Calculated properties

| Crystal | Space group | Case | Theory | Result |
|---|---|---|---|---|
| Hf3Ni4As4 | Pm | (010) surface, slab: large | the study of adsorption in BEEF-vdW (on RPBE's structures) | standard deviation of the chlorine adsorption energy over the BEEF-vdW ensemble 0.16 eV |
| Al8Si | I4/mmm | (301) surface, slab: large | the study of adsorption in BEEF-vdW (on RPBE's structures) | standard deviation of the chlorine adsorption energy over the BEEF-vdW ensemble 0.23 eV |
| (111)-oriented Al4YCa surface | F-43m, No. 216 | - | the study of adsorption in BEEF-vdW (on RPBE's structures) | standard deviation of the chlorine adsorption energy over the BEEF-vdW ensemble 0.27 eV |
| Li2Ag4In3 | C2/m | (001) surface, slab: large | the study of adsorption in BEEF-vdW (on RPBE's structures) | standard deviation of the chlorine adsorption energy over the BEEF-vdW ensemble 0.14 eV |
| (114)-oriented Al5Ni2Hf surface | I4/mmm, No. 139 | - | the study of adsorption in BEEF-vdW (on RPBE's structures) | standard deviation of the chlorine adsorption energy over the BEEF-vdW ensemble 0.18 eV |
| (001)-oriented InAu2Mg7 surface | I4/mmm, No. 139 | - | the study of adsorption in BEEF-vdW (on RPBE's structures) | standard deviation of the chlorine adsorption energy over the BEEF-vdW ensemble 0.27 eV |
| (001)-oriented Ti2Ge surface | I4/mmm, No. 139 | slab: large | the study of adsorption in BEEF-vdW (on RPBE's structures) | standard deviation of the chlorine adsorption energy over the BEEF-vdW ensemble 0.39 eV; BEEF-vdW uncertainty in the adsorption energy of OH 0.38 eV; σ_BEEF-vdW(ΔE_ads(Cl) − ΔE_ads(OH)) 0.07 eV |
| Mg5Cd2In5 | C2/m | (31-3) surface | the study of adsorption in BEEF-vdW (on RPBE's structures) | standard deviation of the chlorine adsorption energy over the BEEF-vdW ensemble 0.24 eV |